First-principles data

CaBiO(PO$_{4}$) (P$\bar{1}$)
functional: DFT (r2SCAN)
C$_{24}$: 9.7 GPa
C$_{25}$: 10.9 GPa
C$_{26}$: -9.1 GPa
C$_{34}$: -7.4 GPa
C$_{35}$: -25.8 GPa
C$_{36}$: 18.2 GPa

LiAl(PO4)(OH) (P-1)
functional: DFT (r2SCAN)
C$_{44}$: 92.5 GPa
C$_{55}$: 81.5 GPa
C$_{66}$: 66.6 GPa
C$_{14}$: -0.3 GPa
C$_{15}$: 3.7 GPa
C$_{16}$: -4.1 GPa

Y$_{3}$Ir$_{2}$PdAl$_{3}$ (P$\bar{6}$2m)
functional: DFT (r2SCAN)
C$_{11}$: 154 GPa
C$_{12}$: 89.4 GPa
C$_{13}$: 108 GPa
C$_{33}$: 160 GPa
C$_{44}$: 60.3 GPa

YPtAl$_{4}$ (Cmcm)
functional: DFT (r2SCAN)
C$_{11}$: 186 GPa
C$_{12}$: 51.9 GPa
C$_{13}$: 84.7 GPa
C$_{22}$: 213 GPa
C$_{23}$: 59.0 GPa
C$_{33}$: 144 GPa